Compound	System	Method	Remark	IIR per cell (E ⊥ surface) [km/mol]
α-cristobalite SiO2(101) with 4.9 single silanols per nm²	band of the bend of CH bonded to two O (the lower in wavenumber of 2 such; one mode per cell) at the reacting site after the step O-HfCl3* + HCOOH → O-HfCl2(O2CH)* + HCl (earlier: HfCl4 binds at O-H and loses Cl as HCl), 1.6 nm² cell	r2SCAN+rVV10	not checked against measurements; the product may have lower forms	0.0
H-passivated Si(111) surface with one H bonded to each top-layer Si	band of the skeletal bend at Mo bonded to Cl, two O and Si (mixed with the motion of the slab's own bonds; one mode per cell) at the reacting site after the step Si-H* + MoO2Cl2 → Si-MoO2Cl* + HCl, 1.2 nm² per periodic cell	rev-vdW-DF2	not checked against measurements; the product may have lower forms; less sure, as it couples to atoms that were held	0.2
β-Si₃N₄(0001) covered with NH₂ (6.0 nm⁻²) and NH (6.0 nm⁻²)	band of the symmetric N-H stretch of weakly hydrogen-bonded NH2 bonded to Si (one mode per cell) at the reacting site after the step N-H* + Hf(NMe2)4 → N-Hf(NMe2)3* + HNMe2, 1.5 nm² per periodic cell	r2SCAN+rVV10	not checked against measurements; the product may have lower forms	9.9
OH-covered monoclinic HfO₂(-111) (2.3 terminal OH nm⁻², 2.3 bridging OH nm⁻²)	band of the antisymmetric Hf-O stretch of O bonded to three Hf and Mo (mixed with the Mo-O stretch of OH bonded to Hf and Mo; the 3rd highest in wavenumber of 3 such; one mode per cell) at the reacting site after the step O-MoF5* + H2O → O-MoF4(OH)* + HF (earlier: MoF6 binds at O-H and loses F as HF), 1.3 nm² per periodic cell	r2SCAN+rVV10	not checked against measurements; other bonds also changed, which the equation doesn't show; the product may have lower forms; less sure, as it couples to atoms that were held	17